CH₂N* → HCN* + H*, Al/Cu-terminated η2-CuAl(001), axes b < c < a was studied in r²SCAN+rVV10//rev-vdW-DF2 (remark: the same calculation in rev-vdW-DF2 missed its lab check), where its activation barrier from the adsorbed reactant equals 1.42 eV. the reaction CH3I* → CH3* + I* on Al-terminated NiAl(100) was studied in RPBE//rev-vdW-DF2, where its activation barrier from the adsorbed reactant equals 0.40 eV and its energy of the transition state relative to the gas-phase reactant equals 0.18 eV. the reaction SiCl2N(CH3)2* → SiClN(CH3)2* + Cl* on Si-terminated HfSi(210) (axes b < c < a) was studied in rev-vdW-DF2 (remark: this method missed its lab check), where its activation barrier from the adsorbed reactant equals 0.00 eV. the elementary step cyclo[C(CH₂CH₃)CH(O)CHCHCH]* → (EtCp)* + O* over Rh(100) was studied in RPBE//rev-vdW-DF2, where its activation barrier from the adsorbed reactant equals 0.72 eV. the reaction HCOOH* → HCO* + OH* on Ru(0001) precovered with 4.9 C2H5 per nm² (1.02 nm² cell) was studied in optB88-vdW//rev-vdW-DF2 (remark: the same calculation in rev-vdW-DF2 missed its lab check on clean surfaces' barriers; the layer has a lower arrangement that the search missed; the search may have missed a lower arrangement of the layer), where its activation barrier from the adsorbed reactant equals 0.24 eV, its reverse activation barrier from the separately adsorbed products equals 0.59 eV and its energy of the transition state less that on the clean surface, both relative to the gas equals 0.12 eV. Within RPBE//rev-vdW-DF2, the reaction Si2H6* → 2 SiH3* on Co/Si-terminated CoSi(100) precovered with 1.9 (Cp) per nm² (1.56 nm² cell) (remark: it may split as it lands) is found to have an activation barrier from the adsorbed reactant of 0.67 eV. Within optB88-vdW//rev-vdW-DF2, the reaction AlCpI2* → AlCpI* + I* on Al/Co-terminated CoAl(110) (remark: the same calculation in rev-vdW-DF2 missed its lab check; a bond is so stretched that an adsorbate may be little more than its pieces; an adsorbate's ring lies on the surface, and has nearly left its metal; close to its periodic image, so may depend on the cell's size) is found to have an activation barrier from the adsorbed reactant of 0.37 eV. the reaction Ru(chd)(CO)3* → Ru(cyclo[CH2CHCHCHCHCH])(CO)3* + H* on Al-terminated RuAl(100) precovered with 16.1 H per nm² (1.61 nm² cell, chd: 1,3-cyclohexadiene) was studied in RPBE//rev-vdW-DF2, where its activation barrier from the adsorbed reactant equals 1.10 eV. Within r²SCAN+rVV10//rev-vdW-DF2, the reaction Mo(cyclo[CCHCHCHCH])* → Mo* + cyclo[CCHCHCHCH]* on Mo/N-terminated β-Mo2N(001) (remark: the same calculation in rev-vdW-DF2 missed its lab check; DFT didn't follow the whole path) is found to have an activation barrier from the adsorbed reactant of 1.66 eV. Within RPBE//rev-vdW-DF2, the reaction HfCp2Cl2* → HfCp2Cl* + Cl* on Hf/N-terminated HfN(100) (remark: the saddle has no imaginary mode on a rigid slab) is found to have an activation barrier from the adsorbed reactant of 0.79 eV and an energy of the transition state relative to the gas-phase reactant of 0.19 eV. Within optB88-vdW//rev-vdW-DF2, the reaction SiH3CH3* → SiH2CH3* + H* on Si-terminated MnP-type RhSi(011) (axes b < a < c) precovered with 4.4 CH2CHCH2 per nm² (1.58 nm² cell) (remark: the same calculation in rev-vdW-DF2 missed its lab check on clean surfaces' barriers; the barrier may be too high, as the path starts above the reactants' lowest state; the saddle is mainly another motion than the bond's breaking) is found to have an activation barrier from the adsorbed reactant of 0.94 eV, a reverse activation barrier from the separately adsorbed products of 1.15 eV and an energy of the transition state relative to the gas-phase reactant of 0.53 eV. the reaction SiF2CH3* → CH3* + SiF2* on Si/Ti-terminated Ti5Si3(0001) was studied in rev-vdW-DF2 (remark: this method missed its lab check; the program warned about an electronic state), where its activation barrier from the adsorbed reactant equals 1.57 eV. the reaction Zr(CH3NCH2)(N(CH3)2)* → Zr(N(CH3)2)* + CH3NCH2* on Al-terminated D023-ZrAl3(110) was studied in rev-vdW-DF2 (remark: this method missed its lab check), where its activation barrier from the adsorbed reactant equals 1.47 eV. Within rev-vdW-DF2, HCOOH(ad) → COOH(ad) + H(ad) on Cp/Ir(111) (Cp precoverage 1.9 × 10¹⁴ cm⁻²) (1.61 nm² cell) (remark: this method missed its lab check on clean surfaces' barriers; the layer has a lower arrangement that the search missed) is found to have an activation barrier from the adsorbed reactant of 0.48 eV and a reverse activation barrier from the separately adsorbed products of 1.34 eV. Within optB88-vdW//rev-vdW-DF2, HCHO* → HCO* + H* on Al/Cu-terminated θ-CuAl₂(101) (remark: the same calculation in rev-vdW-DF2 missed its lab check) is found to have an activation barrier from the adsorbed reactant of 1.13 eV and an energy of the transition state relative to the gas-phase reactant of -0.55 eV. the elementary step SiH₂Cl₂(ads) → SiH₂Cl(ads) + Cl(ads) on CsCl-structured RuSi(110) terminated by both Ru and Si, at Ru precoverage of 16.5 nm⁻² (0.97 nm² cell) was studied in optB88-vdW//rev-vdW-DF2 (remark: the same calculation in rev-vdW-DF2 missed its lab check on clean surfaces' barriers; the program warned about an electronic state; an adsorbed state may be short-lived; it may split as it lands; the surface itself rearranges; a lower path, on which other bonds change too, may exist; the path may rise further; only an estimate, as no saddle converged), where its activation barrier from the adsorbed reactant equals 0.46 eV. Within rev-vdW-DF2, the reaction Pt(CH3)3(Cp)* → Pt(CH3)2(Cp)* + CH3* on Si-terminated PtSi(011) (axes b < a < c) precovered with 3.8 N(CH3)2 per nm² (1.58 nm² cell) (remark: this method missed its lab check on clean surfaces' barriers) is found to have an activation barrier from the adsorbed reactant of 0.97 eV and an energy of the transition state relative to the gas-phase reactant of 0.46 eV. the dissociation step *Mo(CO)₆ → *Mo(CO)₅ + *CO on H/Mo(321) with 10.8 H atoms per nm² already on the surface (1.67 nm² cell) was studied in rev-vdW-DF2 (remark: this method missed its lab check on clean surfaces' barriers; it may split as it lands; the saddle has no imaginary mode on a rigid slab), where its activation barrier from the adsorbed reactant equals 0.06 eV. the reaction WF₆* → WF₅* + F* on Si-terminated tetragonal WSi₂(112) precovered with 4.8 CH₃ per nm² (1.24 nm² cell) was studied in r²SCAN+rVV10//rev-vdW-DF2 (remark: the same calculation in rev-vdW-DF2 missed its lab check on clean surfaces' barriers; the layer rearranges into a higher form than its reference, and a lower one may exist; DFT didn't follow the whole path), where its activation barrier from the adsorbed reactant equals 1.90 eV and its energy of the transition state relative to the gas-phase reactant equals 1.37 eV. Within optB88-vdW//rev-vdW-DF2, the reaction Co(CH2CHCH2)(CO)2* → Co(CO)2* + CH2CHCH2* on Co/Si-terminated CoSi2(110) (remark: the same calculation in rev-vdW-DF2 missed its lab check; the barrier may be too low, as DFT didn't follow the whole path) is found to have an activation barrier from the adsorbed reactant of 0.62 eV. Within optB88-vdW//rev-vdW-DF2, splitting of SiH₂OC(CH₃)(CHC(CH₃)(O))* on Pt(111) into co-product adsorbates acetylacetonate (acac*) and SiH₂* (acac: acetylacetonate) (remark: the same calculation in rev-vdW-DF2 missed its lab check) is found to have an activation barrier from the adsorbed reactant of 0.76 eV. MoOCl₄* → MoCl₄* + O* on I-precovered, Si-terminated Mo₃Si(110) (5.2 I/nm²) (1.35 nm² cell) was studied in RPBE//rev-vdW-DF2 (remark: the layer rearranges into a higher form than its reference, and a lower one may exist), where its activation barrier from the adsorbed reactant equals 2.05 eV and its energy of the transition state relative to the gas-phase reactant equals 1.58 eV. the elementary step CH₂CHCHC* + * → CHCHCHC* + H* on Ni₂Al₃(101̄1) with Al termination was studied in optB88-vdW//rev-vdW-DF2 (remark: the same calculation in rev-vdW-DF2 missed its lab check), where its activation barrier from the adsorbed reactant equals 0.88 eV. Within r²SCAN+rVV10//rev-vdW-DF2, the reaction cyclo[CH2CH2CH2CH2CH2CH]* → cyclo[CH2CH2CH2CH2CHCH]* + H* on Mo/Si-terminated tetragonal MoSi2(110) (remark: the same calculation in rev-vdW-DF2 missed its lab check; the barrier may be too low, as DFT didn't follow the whole path) is found to have an activation barrier from the adsorbed reactant of 0.74 eV. Within optB88-vdW//rev-vdW-DF2, the reaction Ti(CH3)2Cp2* → Ti(CH3)Cp2* + CH3* on Si-terminated C54-TiSi2(111) precovered with 3.9 N(CH3)2 per nm² (1.82 nm² cell) (remark: the same calculation in rev-vdW-DF2 missed its lab check on clean surfaces' barriers; the search may have missed a lower arrangement of the layer) is found to have an activation barrier from the adsorbed reactant of 0.84 eV, an energy of the transition state relative to the gas-phase reactant of 0.08 eV and an energy of the transition state less that on the clean surface, both relative to the gas of 0.70 eV. Al(CH₃)₂Cl(ad) → Al(CH₃)₂(ad) + Cl(ad) on Al/Ir-terminated IrAl(110) precovered with 3.9 × 10¹⁴ Al atoms/cm² (1.02 nm² cell) was studied in rev-vdW-DF2 (remark: this method missed its lab check on clean surfaces' barriers; it may split as it lands), where its activation barrier from the adsorbed reactant equals 0.37 eV. Within r²SCAN+rVV10//rev-vdW-DF2, the reaction Ni(iPr-amd)2* → Ni(CH3CH(CH3)NC(CH2)NCH(CH3)CH3)(iPr-amd)* + H* on Ni/Si-terminated NiSi(111) precovered with 3.9 Cl per nm² (1.54 nm² cell, iPr-amd: N,N'-diisopropylacetamidinate) (remark: the same calculation in rev-vdW-DF2 missed its lab check on clean surfaces' barriers; the surface itself rearranges; the layer rearranges into a higher form than its reference, and a lower one may exist; an adsorbed state may be short-lived; the saddle has no imaginary mode on a rigid slab; the search may have missed a lower arrangement of the layer) is found to have an activation barrier from the adsorbed reactant of 1.45 eV. the reaction Ni(Me-amd)2* → Ni(Me-amd)* + Me-amd* on Ni(111) (Me-amd: N,N'-dimethylacetamidinate) was studied in r²SCAN+rVV10//rev-vdW-DF2 (remark: the same calculation in rev-vdW-DF2 missed its lab check; the barrier may be too low, as DFT didn't follow the whole path), where its activation barrier from the adsorbed reactant equals 0.78 eV and its energy of the transition state relative to the gas-phase reactant equals -3.03 eV. Within rev-vdW-DF2, the reaction Ta(CH₃)₃Cl₂* → Ta(CH₃)₃Cl* + Cl* on Al-terminated Al₃Ta(110) precovered with 7.2 CH₃ per nm² (1.4 nm² cell) (remark: this method missed its lab check on clean surfaces' barriers; the layer has a lower arrangement that the search missed; only an estimate, as no saddle converged) is found to have an activation barrier from the adsorbed reactant of 1.68 eV and an energy of the transition state relative to the gas-phase reactant of 1.32 eV.